First-principles data

At the r²SCAN molecular dynamics level, one impact of a neutral 15 eV Ar atom on (2×1)-O phase on Mo(110), with half a monolayer of O in threefold hollow sites (incident normal to the surface, aimed at a point 0.1 Å from the highest Mo atom, on a line 1.77 Å from O 1.1 Å above the top and 1.78 Å from O 1.1 Å above the top, slab at 0 K, at the time of maximum force acting on the projectile) (remark: one trajectory, not a mean) shows a force on the projectile of 33.2 eV/Å, a distance from the projectile to the nearest Mo atom of 1.74 Å, a depth of the projectile (below the host's highest atom, negative above it) of -1.63 Å and a kinetic energy of the projectile of 1.72 eV.

According to r²SCAN molecular dynamics, one impact of a neutral 5 eV Cl atom on rearranged a-Si<sub>3</sub>N<sub>4</sub> slab with NH<sub>2</sub> and NH species (incident along the normal, aimed at a point 0.1 Å from the highest Si atom, on a line that passes 0.60 Å from H 0.7 Å above the top and 0.66 Å from N at the top, slab at 0 K, at the moment of the greatest force on the projectile) (remark: one trajectory, not a mean; a learned potential made the glass) has a force on the projectile of 5.4 eV/Å, a distance from the projectile to the nearest Si atom of 1.94 Å and a depth of the projectile (below the host's highest atom, negative above it) of -0.21 Å.